Simulation summary

Within r²SCAN with HSE06 band edges, a Li-for-Zn substitution (Li_Zn) in ZnAlAsSe in R3m (remark: further charges may be stable) is found to have a PL FWHM (300 K, electron capture, initial charge 0) of 0.40 eV.
A N-for-O substitution (N_O) in C₁₄H₆K₂O₁₈Tb₂ in P-1 (2i site at (0.48, 0.93, 0.21)) was studied in DD-RSH-CAM (remark: 4f levels left out), where its (+1/0) level relative to the valence band maximum equals 4.27 eV and its (+1/0) level's depth below the conduction band minimum equals 2.34 eV.
Within r²SCAN+rVV10, Ba₂GeS₄(001) in Pnma (top layer Ba, then 2 S, from the bulk band edges) is found to have an E_vac − E_VBM of 4.81 eV.
Within r²SCAN, Ca₃Ir₃Zn(001) in Cmcm (top layer half a layer of Zn, then Ir) is found to have an E_surf of 1.39 J/m2.
Within r²SCAN, SrGd₂O₄(001) in Pnma (top layer O, then O and Sr, from the bulk band edges) is found to have an E_vac − E_CBM of 1.48 eV.
Within r²SCAN with HSE06 band edges, Zr on Lu's site in fergusonite LuNbO4 in C2/c (remark: further charges may be stable) is found to have a zero-phonon line energy E_ZPL for capture of a hole by the defect with charge 0 of 4.24 eV, a Franck–Condon relaxation energy on hole trapping by the 0 charge state of 0.85 eV, an average phonon energy for hole capture in charge state 0 of 78 meV, a lower-bound Huang-Rhys factor for capture of a hole by the defect with charge 0 of 10.8, a ΔEb (classical, nonradiative hole capture, q = 0) of 3.40 eV and an emission peak energy for radiative hole capture in charge state 0 of 3.39 eV.
A Se antisite on the Zn site (Se_Zn) in ZnBe₂Se₃ in Cc was studied in r²SCAN with HSE06 band edges, where its (-1/-2) level relative to the valence band maximum equals 2.16 eV and its (-1/-2) level's depth below the conduction band minimum equals 1.37 eV.
Within r²SCAN, a random alloy of Fe3B0.75C0.25 in Pnma is found to have a mixing energy of 5.8 meV/atom, a regular-solution coefficient of the mixing energy of 0.123 eV per shared site, a net spin magnetic moment per atom of 1.80 Bohr magnetons per atom, a theoretical density of 7.52 g/cm³ and an excess volume over the linear Vegard interpolation between end members of -0.1 %.
Within r²SCAN, the (01-12) surface of CaGeF6 in R-3 (ending in F over 2 F, from the bulk band edges) is found to have an E_vac − E_CBM of 2.90 eV.
Within HSE06, the Zr-O pair (Zr_Al–O_N) in wurtzite AlN in P6₃mc is found to have a (+2/+1) level relative to the valence band maximum of 3.61 eV, a (+2/+1) level's depth below the conduction band minimum of 1.99 eV, a (+1/0) level relative to the valence band maximum of 4.44 eV, a (+1/0) level's depth below the conduction band minimum of 1.16 eV, a (0/-1) level relative to the valence band maximum of 4.71 eV and a (0/-1) level's depth below the conduction band minimum of 0.89 eV.
A configurationally random alloy of Bi₂Fe₂.₅Al₁.₅O₉ in Pbam was studied in r²SCAN+U, where its mean magnitude of ms(Fe) inside atomic spheres equals 3.80 μB and its mean magnitude of ms(O) inside atomic spheres equals 0.06 μB.
CaGeO₃ wollastonite(01-1) (top layer O, then O and O) was studied in r²SCAN, where its occupied surface-state level above the bulk VBM equals 1.42 eV, its surface LUMO depth below the bulk conduction band minimum equals 0.39 eV and its mean of the two principal surface stresses (tension positive) equals 0.2 N/m.